[r²SCAN] Y2FeIrGa4 (space group Amm2, #38), (010) surface plane, 8.4 Å slab (remark: not the ground state): density of states within about 0.2 eV of the Fermi level = 0.541 states/eV per atom, spin polarisation near the Fermi level = -11.12 %, largest spin moment on one atom = 2.979 μB
[HSE] WPt2 (space group Immm): density of states within about 0.2 eV of the Fermi level = 0.443 states/eV per atom, mean Fermi velocity = 6.761 10⁵ m/s
[vdW-DF-C09] Ca2IrZn6 (space group P-3m1, #164), (0001) surface plane, 6.0 Å slab (remark: doubtful): density of states within about 0.2 eV of the Fermi level = 0.501 states/eV per atom
[BEEF-vdW] TiAuZn2 (space group F-43m, #216): density of states within about 0.2 eV of the Fermi level = 0.519 states/eV per atom, mean Fermi velocity = 3.869 10⁵ m/s
[r2SCAN+SOC] Y2ZrP3 (space group I4/mmm), (100) surface, 7.7 Å film: density of states within about 0.2 eV of the Fermi level = 0.305 states/eV per atom
[HSE] TiCoAl (space group Cmcm, #63), (010) surface plane, 10.4 Å slab: density of states within about 0.2 eV of the Fermi level = 0.429 states/eV per atom
[GGA-PBEsol] half-Heusler NiMnSb (space group F-43m), (110) surface, 6.2 Å film: density of states within about 0.2 eV of the Fermi level = 0.403 states/eV per atom, spin polarisation near the Fermi level = 32.86 %, largest spin moment on one atom = 3.761 μB
[GGA-PBEsol] La3Pd2CuIn3 (space group P-62m, #189), (10-10) surface plane, 6.6 Å slab: density of states within about 0.2 eV of the Fermi level = 0.741 states/eV per atom